Relaxed structures from a DFT study of interstitial Be at the B core of the 90° Shockley partial in BAs (F-43m)

They can include metastable forms and reference structures, such as a clean host or a free molecule. Learned potentials proposed many of the starting structures, and made any amorphous part.

The defect in the dipole's cell (As288B288Be), relaxed in r2SCAN:
577
Lattice="16.5858 -16.6472 0.0114 18.557 16.6472 -0.0169 0 0 13.5337" pbc="T T T"
As 17.328 -14.204 0.03
B 19.234 -13.487 0.022
As 13.285 -11.452 0.02
As 19.148 -11.417 0.018
B 15.236 -10.741 0.022
B 21.062 -10.695 0.01
As 9.284 -8.693 0.015
As 15.203 -8.659 0.018
As 21.037 -8.642 0.01
B 11.256 -7.975 0.004
B 17.16 -7.965 0.018
As 17.182 -5.888 0.019
As 22.984 -5.913 0.002
B 24.925 -5.266 0.011
B 7.258 -5.187 0.01
B 13.265 -5.182 0.015
B 19.144 -5.198 0.015
As 24.962 -3.224 0.008
As 30.634 -3.202 0
As 7.191 -3.095 0
As 13.35 -3.095 0.016
As 19.233 -3.124 0.018
B 26.891 -2.597 0.02
B 3.216 -2.433 0.027
B 15.362 -2.416 0.021
B 21.204 -2.442 0.009
As 32.331 -0.374 0.024
As 15.589 -0.342 0.035
B 30.358 0.289 0.025
B 1.004 0.358 0.049
B 17.577 0.351 0.028
As 17.799 2.424 0.021
As 29.989 2.361 0.019
As 6.473 2.506 -0.002
As 12.047 2.551 0.032
B 19.79 3.113 0.019
B 31.933 3.117 0.016
B 13.99 3.177 0.019
As 14.07 5.231 0.008
As 19.892 5.189 0.013
B 27.844 5.831 -0.001
B 16.017 5.906 0.01
B 21.877 5.866 0.012
As 10.249 7.987 -0.009
As 16.048 7.968 0.006
As 21.906 7.954 0.008
B 12.193 8.636 -0.004
B 23.877 8.644 0.004
B 17.993 8.661 0.006
As 12.185 10.67 -0.006
As 17.973 10.732 0.005
As 23.858 10.741 0.001
B 14.101 11.388 -0.005
B 19.914 11.429 0.005
As 19.836 13.505 0.008
B 15.94 14.184 0.002
As 27.119 -0.587 0.125
As 2.994 -0.34 0.063
B 6.742 0.406 0.055
B 11.6 0.562 0.307
B 9.947 0.518 0.969
As 10.317 -3.032 1.599
As 9.278 2.616 1.552
B 7.354 5.984 1.643
As 14.41 -14.219 1.719
B 16.333 -13.5 1.72
As 16.236 -11.428 1.713
As 22.032 -11.378 1.694
B 12.258 -10.792 1.71
B 18.169 -10.726 1.71
As 12.239 -8.681 1.702
As 18.137 -8.654 1.708
As 23.927 -8.632 1.678
B 8.293 -7.978 1.707
B 14.212 -7.973 1.711
B 20.078 -7.954 1.704
B 25.87 -7.992 1.695
As 25.871 -5.962 1.699
As 8.293 -5.855 1.696
As 14.234 -5.88 1.712
As 20.1 -5.889 1.706
B 27.81 -5.339 1.703
B 16.215 -5.194 1.712
B 22.049 -5.207 1.698
B 10.283 -5.147 1.655
As 27.812 -3.327 1.702
As 4.237 -3.113 1.722
As 16.304 -3.114 1.718
As 22.128 -3.139 1.703
B 29.696 -2.567 1.706
B 24.084 -2.482 1.702
B 6.207 -2.393 1.732
B 12.397 -2.363 1.692
B 18.295 -2.425 1.713
As 29.448 -0.537 1.711
As 18.51 -0.354 1.722
As 24.286 -0.407 1.704
B 20.533 0.336 1.713
B 26.221 0.282 1.698
B 33.245 0.343 1.71
B 14.706 0.37 1.729
As 26.746 2.308 1.699
As 14.903 2.444 1.708
As 20.759 2.406 1.706
As 3.626 2.473 1.71
B 28.879 2.964 1.7
B 16.865 3.13 1.708
B 22.795 3.061 1.703
B 5.503 3.212 1.685
B 11.177 3.291 1.709
As 28.833 5.104 1.695
As 16.964 5.202 1.702
As 22.864 5.155 1.7
As 11.194 5.311 1.699
B 24.865 5.826 1.697
B 13.138 5.932 1.698
B 18.929 5.892 1.701
As 24.878 7.943 1.693
As 13.155 7.974 1.695
As 18.964 7.968 1.699
B 15.087 8.66 1.697
B 20.926 8.658 1.698
As 15.068 10.718 1.696
As 20.908 10.742 1.698
B 16.992 11.422 1.696
B 22.866 11.446 1.696
As 16.915 13.49 1.696
B 18.83 14.2 1.698
As 18.624 16.292 1.706
As 5.985 -0.297 1.821
As 12.75 -0.291 1.766
B 3.926 0.403 1.77
Be 8.301 0.629 2.224
As 9.972 -0.364 3.182
B 9.414 -2.382 3.328
As 27.132 -0.585 3.265
B 8.312 3.349 3.304
As 8.321 5.355 3.327
As 17.327 -14.202 3.413
B 19.234 -13.481 3.414
As 13.286 -11.455 3.402
As 19.147 -11.415 3.403
B 15.236 -10.743 3.403
B 21.066 -10.707 3.396
As 9.282 -8.695 3.397
As 15.205 -8.663 3.401
As 21.039 -8.648 3.394
B 11.252 -7.966 3.389
B 17.161 -7.966 3.4
B 22.971 -7.96 3.379
As 17.184 -5.891 3.4
As 22.984 -5.913 3.389
As 11.263 -5.85 3.376
B 24.926 -5.266 3.389
B 13.255 -5.169 3.404
B 19.146 -5.197 3.398
B 7.311 -5.136 3.399
As 24.963 -3.223 3.396
As 30.636 -3.2 3.413
As 13.319 -3.074 3.417
As 19.236 -3.124 3.401
As 7.297 -3 3.402
B 26.893 -2.596 3.383
B 3.198 -2.434 3.405
B 15.346 -2.409 3.412
B 21.206 -2.442 3.401
As 21.439 -0.373 3.434
As 32.336 -0.373 3.399
As 2.967 -0.34 3.422
As 15.559 -0.336 3.446
B 23.466 0.294 3.446
B 30.364 0.287 3.393
B 0.991 0.359 3.407
B 17.563 0.354 3.417
As 17.799 2.426 3.399
As 23.753 2.36 3.427
As 29.99 2.36 3.384
As 12.036 2.489 3.392
As 6.438 2.611 3.407
B 25.83 3.008 3.419
B 13.985 3.148 3.398
B 19.792 3.115 3.392
B 31.934 3.115 3.386
As 25.85 5.121 3.405
As 14.065 5.215 3.391
As 19.894 5.193 3.39
B 27.844 5.83 3.39
B 16.014 5.897 3.392
B 21.882 5.872 3.388
B 10.251 5.984 3.382
As 10.253 8.007 3.384
As 16.045 7.963 3.389
As 21.914 7.964 3.386
B 12.197 8.645 3.389
B 17.99 8.658 3.39
B 23.892 8.661 3.385
As 12.188 10.677 3.39
As 17.969 10.73 3.389
As 23.886 10.772 3.384
B 14.104 11.392 3.396
B 19.909 11.427 3.388
As 19.826 13.502 3.388
B 15.943 14.186 3.391
B 11.866 0.409 3.458
B 6.934 0.611 3.655
B 8.62 0.58 4.42
As 9.195 2.552 4.937
B 27.53 0.292 5.039
B 7.359 5.979 5.046
As 14.397 -14.224 5.105
B 16.325 -13.507 5.105
As 16.23 -11.434 5.098
As 22.029 -11.371 5.098
B 12.281 -10.759 5.091
B 18.165 -10.731 5.097
As 12.253 -8.666 5.083
As 18.131 -8.661 5.093
As 23.931 -8.632 5.071
B 8.289 -7.985 5.09
B 14.219 -7.966 5.091
B 20.069 -7.966 5.088
B 25.872 -7.978 5.082
As 8.291 -5.864 5.091
As 14.24 -5.88 5.09
As 20.086 -5.905 5.089
As 25.871 -5.948 5.085
B 27.808 -5.298 5.088
B 10.279 -5.16 5.081
B 16.218 -5.195 5.091
B 22.029 -5.233 5.085
As 27.795 -3.268 5.083
As 22.09 -3.18 5.094
As 4.225 -3.125 5.087
As 10.309 -3.052 5.075
As 16.308 -3.119 5.094
B 24.031 -2.565 5.106
B 29.662 -2.497 5.098
B 6.168 -2.379 5.08
B 12.349 -2.361 5.132
B 18.292 -2.425 5.09
As 18.49 -0.351 5.094
As 29.509 -0.403 5.115
B 20.463 0.344 5.088
B 33.248 0.341 5.102
B 3.868 0.383 5.108
As 26.986 2.331 5.073
As 14.891 2.443 5.1
As 20.729 2.414 5.088
As 3.626 2.469 5.095
B 16.862 3.125 5.089
B 22.75 3.088 5.087
B 28.96 3.072 5.085
B 5.5 3.231 5.112
B 11.136 3.191 5.071
As 16.964 5.2 5.085
As 22.848 5.171 5.083
As 28.88 5.158 5.079
As 11.178 5.251 5.068
B 24.848 5.843 5.081
B 13.124 5.91 5.082
B 18.929 5.888 5.083
As 24.872 7.95 5.079
As 13.147 7.961 5.081
As 18.964 7.964 5.081
B 15.085 8.649 5.082
B 20.925 8.653 5.079
As 15.069 10.707 5.083
As 20.905 10.736 5.078
B 16.993 11.422 5.082
B 22.86 11.438 5.075
As 16.92 13.494 5.084
B 18.838 14.201 5.085
As 18.645 16.294 5.094
As 24.284 -0.552 5.22
As 5.826 -0.29 5.151
B 14.596 0.373 5.155
As 12.527 -0.269 5.268
As 8.672 -0.271 6.43
As 26.58 -0.59 6.604
B 9.139 -2.342 6.674
B 25.817 2.979 6.747
B 8.342 3.265 6.673
As 8.321 5.297 6.721
As 17.329 -14.206 6.799
B 19.234 -13.493 6.799
As 13.284 -11.453 6.788
As 19.147 -11.422 6.788
B 15.234 -10.742 6.79
B 21.059 -10.699 6.785
As 9.28 -8.699 6.784
As 15.201 -8.661 6.786
As 21.031 -8.65 6.78
B 11.255 -7.981 6.775
B 17.157 -7.967 6.785
B 22.962 -7.968 6.766
As 11.275 -5.877 6.763
As 17.176 -5.892 6.786
As 22.969 -5.931 6.774
B 24.91 -5.308 6.787
B 7.258 -5.181 6.778
B 13.264 -5.185 6.783
B 19.135 -5.202 6.783
As 24.925 -3.288 6.791
As 30.628 -3.191 6.784
As 7.193 -3.088 6.775
As 13.349 -3.098 6.789
As 19.215 -3.13 6.787
B 26.827 -2.595 6.751
B 3.221 -2.43 6.794
B 15.359 -2.417 6.786
B 21.175 -2.446 6.781
As 21.333 -0.37 6.787
As 32.324 -0.372 6.792
As 3.016 -0.338 6.832
As 15.581 -0.342 6.801
B 23.288 0.287 6.781
B 30.352 0.289 6.827
B 1.018 0.356 6.811
B 6.745 0.406 6.833
B 17.56 0.351 6.784
As 23.709 2.347 6.76
As 17.793 2.424 6.784
As 29.989 2.361 6.79
As 6.487 2.499 6.778
As 12.069 2.559 6.801
B 19.781 3.117 6.781
B 31.931 3.118 6.784
B 14.004 3.184 6.781
As 25.843 5.105 6.756
As 14.078 5.235 6.777
As 19.889 5.192 6.778
B 27.838 5.823 6.767
B 16.022 5.909 6.776
B 21.873 5.87 6.777
B 10.249 5.957 6.755
As 10.251 7.99 6.757
As 16.052 7.97 6.774
As 21.905 7.956 6.774
B 23.876 8.645 6.772
B 12.19 8.652 6.77
B 17.995 8.663 6.773
As 12.18 10.694 6.771
As 17.976 10.734 6.773
As 23.859 10.743 6.77
B 14.099 11.399 6.767
B 19.917 11.432 6.772
As 19.841 13.508 6.774
B 15.937 14.188 6.774
B 11.61 0.576 7.072
B 9.958 0.575 7.76
As 9.329 2.548 8.3
As 23.93 -8.643 8.447
B 10.28 -5.135 8.422
As 10.309 -3.015 8.368
B 7.358 5.974 8.413
As 14.409 -14.22 8.486
B 16.331 -13.503 8.487
As 16.234 -11.431 8.48
As 22.036 -11.39 8.463
B 12.254 -10.796 8.478
B 18.167 -10.73 8.478
As 12.236 -8.686 8.472
As 18.132 -8.66 8.475
B 8.29 -7.977 8.474
B 14.209 -7.976 8.479
B 20.071 -7.961 8.473
B 25.875 -8.002 8.463
As 25.873 -5.976 8.467
As 8.291 -5.85 8.466
As 14.23 -5.882 8.481
As 20.087 -5.898 8.474
B 27.79 -5.276 8.469
B 16.209 -5.197 8.48
B 22.032 -5.222 8.467
As 22.094 -3.157 8.471
As 27.781 -3.229 8.469
As 4.244 -3.109 8.488
As 16.292 -3.117 8.487
B 24.041 -2.504 8.47
B 29.684 -2.507 8.474
B 6.2 -2.369 8.498
B 12.389 -2.356 8.458
B 18.276 -2.427 8.481
As 29.371 -0.473 8.48
As 18.451 -0.351 8.491
As 24.141 -0.41 8.473
As 12.734 -0.285 8.542
B 20.426 0.34 8.481
B 26.143 0.251 8.464
B 33.247 0.343 8.474
B 3.971 0.379 8.538
B 14.696 0.367 8.502
As 26.736 2.274 8.466
As 14.9 2.443 8.476
As 20.726 2.408 8.474
As 3.637 2.456 8.479
B 28.874 2.958 8.467
B 16.862 3.129 8.477
B 22.766 3.073 8.471
B 5.511 3.201 8.459
B 11.178 3.315 8.458
As 28.826 5.097 8.463
As 16.964 5.201 8.469
As 22.853 5.16 8.467
As 11.206 5.318 8.462
B 24.859 5.816 8.464
B 13.143 5.945 8.464
B 18.927 5.892 8.469
As 24.877 7.939 8.461
As 13.159 7.983 8.462
As 18.964 7.968 8.466
B 15.09 8.667 8.464
B 20.925 8.66 8.465
As 15.07 10.723 8.462
As 20.909 10.743 8.465
B 16.994 11.425 8.463
B 22.865 11.451 8.463
As 16.919 13.493 8.462
B 18.834 14.2 8.463
As 18.631 16.292 8.469
As 6.032 -0.269 8.627
As 9.853 -0.242 9.792
B 8.342 3.29 10.017
B 22.965 -7.976 10.144
As 11.258 -5.845 10.141
B 24.911 -5.31 10.148
As 24.925 -3.288 10.149
B 9.401 -2.303 10.065
B 30.361 0.289 10.125
As 29.99 2.36 10.148
As 12.028 2.486 10.145
As 8.33 5.311 10.081
B 10.25 5.975 10.145
B 12.192 8.657 10.148
As 12.181 10.697 10.147
As 23.886 10.776 10.149
As 17.328 -14.206 10.178
B 19.235 -13.489 10.176
As 13.285 -11.456 10.168
As 19.147 -11.423 10.168
B 15.235 -10.745 10.17
B 21.065 -10.715 10.16
As 9.279 -8.697 10.163
As 15.203 -8.665 10.168
As 21.034 -8.659 10.16
B 11.248 -7.965 10.156
B 17.157 -7.969 10.167
As 17.178 -5.894 10.168
As 22.97 -5.936 10.153
B 13.251 -5.166 10.172
B 19.136 -5.201 10.166
B 7.308 -5.121 10.166
As 30.63 -3.19 10.163
As 13.311 -3.069 10.183
As 19.219 -3.13 10.168
As 7.298 -2.982 10.16
B 26.829 -2.597 10.185
B 3.199 -2.435 10.171
B 15.338 -2.409 10.183
B 21.178 -2.445 10.164
As 21.339 -0.369 10.168
As 32.332 -0.371 10.162
As 2.971 -0.343 10.183
As 15.543 -0.334 10.223
B 23.294 0.287 10.168
B 0.996 0.355 10.172
B 11.79 0.4 10.214
B 17.542 0.354 10.2
As 23.71 2.347 10.181
As 17.789 2.426 10.173
As 6.465 2.566 10.16
B 25.817 2.978 10.187
B 13.976 3.146 10.164
B 19.781 3.118 10.167
B 31.932 3.116 10.152
As 25.844 5.104 10.172
As 14.064 5.213 10.155
As 19.89 5.195 10.16
B 27.839 5.824 10.156
B 16.012 5.896 10.16
B 21.878 5.876 10.157
As 10.253 7.999 10.151
As 16.046 7.962 10.155
As 21.913 7.966 10.154
B 17.99 8.657 10.157
B 23.891 8.663 10.151
As 17.97 10.729 10.155
B 14.101 11.401 10.157
B 19.909 11.427 10.155
As 19.828 13.502 10.154
B 15.94 14.189 10.153
As 26.594 -0.59 10.317
B 6.927 0.572 10.45
B 8.569 0.583 11.134
As 24.292 -0.55 11.729
As 9.187 2.533 11.691
As 12.252 -8.664 11.849
As 23.933 -8.643 11.832
B 25.872 -7.982 11.849
B 22.029 -5.232 11.846
B 10.274 -5.139 11.838
As 22.091 -3.18 11.848
As 10.298 -3.019 11.812
B 24.032 -2.563 11.834
B 29.662 -2.497 11.848
B 6.159 -2.376 11.849
As 29.511 -0.403 11.833
B 28.96 3.072 11.849
B 5.508 3.223 11.849
B 11.123 3.183 11.83
As 11.175 5.244 11.831
As 22.848 5.171 11.85
As 28.88 5.158 11.845
B 24.848 5.844 11.846
B 13.12 5.907 11.842
B 7.364 5.964 11.795
As 13.146 7.959 11.838
As 18.963 7.963 11.849
As 24.872 7.952 11.843
B 15.084 8.648 11.845
B 20.923 8.652 11.848
As 15.068 10.706 11.842
As 20.904 10.734 11.845
B 16.992 11.421 11.846
B 22.857 11.436 11.842
As 16.92 13.493 11.845
B 18.838 14.2 11.849
As 14.397 -14.225 11.869
B 16.325 -13.507 11.869
As 16.231 -11.434 11.864
As 22.032 -11.379 11.859
B 12.281 -10.759 11.857
B 18.165 -10.732 11.86
As 18.131 -8.662 11.858
B 8.289 -7.981 11.855
B 14.219 -7.965 11.857
B 20.07 -7.966 11.852
As 25.871 -5.951 11.852
As 8.291 -5.858 11.852
As 14.239 -5.878 11.857
As 20.087 -5.905 11.854
B 27.808 -5.299 11.852
B 16.217 -5.195 11.86
As 27.795 -3.269 11.856
As 4.223 -3.128 11.854
As 16.306 -3.119 11.863
B 12.339 -2.355 11.898
B 18.291 -2.425 11.862
As 18.491 -0.35 11.874
As 5.794 -0.29 11.92
B 20.464 0.344 11.864
B 27.531 0.291 11.892
B 33.248 0.341 11.861
B 3.847 0.377 11.886
B 14.579 0.374 11.928
As 26.987 2.331 11.861
As 14.88 2.441 11.868
As 20.729 2.414 11.858
As 3.628 2.464 11.855
B 16.855 3.124 11.864
B 22.75 3.089 11.853
As 16.961 5.199 11.854
B 18.927 5.887 11.854
As 18.644 16.293 11.858
As 12.497 -0.267 12.012
As 8.667 -0.297 13.129
B 9.142 -2.356 13.444
B 8.323 3.272 13.415
B 22.97 -7.957 13.526
As 11.275 -5.868 13.521
As 21.435 -0.372 13.519
B 23.461 0.293 13.499
As 23.752 2.36 13.512
B 25.829 3.008 13.514
As 25.85 5.122 13.522
As 8.315 5.303 13.482
B 10.246 5.952 13.52
